At the rev-vdW-DF2 level, MeCpH* → MeCp* + H* on Ir(100) (MeCpH: 1-methylcyclopentadiene) shows a C-H distance in the transition state (breaking bond) of 1.44 Å, a magnitude of the transition state's imaginary frequency (rigid slab) of 716 cm-1, a net Bader charge on the adsorbate in the transition state of -0.05 e and a zero-point correction to the forward barrier of -0.13 eV.
According to rev-vdW-DF2, the reaction Me-amd* → CH3NC(CH3)NCH2* + H* on Ru(10-15) precovered with 3.0 O per nm² (1.35 nm² cell, Me-amd: N,N'-dimethylacetamidinate) has a C-H distance in the transition state (breaking bond) of 1.51 Å, a magnitude of the transition state's imaginary frequency (rigid slab) of 973 cm-1, a net Bader charge on the adsorbate in the transition state of -0.34 e and a zero-point correction to the forward barrier of -0.17 eV.
At the rev-vdW-DF2 level, CH3CH2OH* → CH3CHOH* + H* on Rh(111) with 1.3 hfac ligands per nm² preadsorbed (1.57 nm² cell, hfac: hexafluoroacetylacetonate) shows a C-H distance in the transition state (breaking bond) of 1.51 Å, a magnitude of the transition state's imaginary frequency (rigid slab) of 876 cm-1, a net Bader charge on the adsorbate in the transition state of 0.13 e and a zero-point correction to the forward barrier of -0.17 eV.